{"formula": "LuNi2B2C", "sg": "I4/mmm", "case": "(100) surface, 6.9 Å film", "xc": "DFT (PBEsol)", "surface energy γ [J/m²]": 2.6}